Ga2TeSe (P3m1), P3m1 order with 33% unlike pairs by r²SCAN+D3(BJ) => m_e* 0.15 m₀
Pt4NdBa (#216) by MACE-MPA-0 (machine-learned potential) => enthalpy of formation -0.8 eV/atom
Sn2Al3IrScY2 (#38) by PBEsol => incompressibility 92 GPa
Ga2NiCoCa (#131) by PBEsol => R at 589 nm 56.59 %, refractive index n (λ = 589 nm) 2.450, 589 nm extinction coefficient 3.267, refractive index n (λ = 193 nm) 1.540, 193 nm extinction coefficient 1.717, lowest Γ-point phonon frequency excluding acoustic modes (imaginary reported as negative) 77.80 cm⁻¹
Ni2Co (#164) by r2SCAN => net magnetization 1.1 μB per atom
Zn3InAlSe6 (R3) by MVS => m_e* 0.22 m₀
hafnium disulfide (#166) by rev-vdW-DF2 => incompressibility 38 GPa; vs measured: HfS2 (P-3m1): bulk modulus = 31.9 GPa
Fe2SrBa3Se9 (#156), pressurized to 3 GPa by HSE06 (remark: not the ground state) => calculated band gap 0.0 eV